{"formula": "Ca₂YAg", "sg": "P4mm", "xc": "r2SCAN meta-GGA", "D(E) averaged from about 0.2 eV below to about 0.2 eV above EF [states/eV per atom]": 0.977, "Fermi velocity averaged over the Fermi surface [10⁵ m/s]": 2.891}
{"formula": "Pt₅Pd₃(110)", "sg": "P4/mmm", "case": "7.8 Å slab", "xc": "r2SCAN+rVV10", "D(E) averaged from about 0.2 eV below to about 0.2 eV above EF [states/eV per atom]": 1.647}
{"formula": "Au3Ag2", "sg": "P4/m", "case": "(110) surface, 4.5 Å film", "xc": "HSE06 hybrid DFT", "D(E) averaged from about 0.2 eV below to about 0.2 eV above EF [states/eV per atom]": 0.180}
{"formula": "Ba₃Sr₂Pt(010)", "sg": "Immm", "case": "12.3 Å slab", "xc": "DFT (PBEsol)", "D(E) averaged from about 0.2 eV below to about 0.2 eV above EF [states/eV per atom]": 1.015}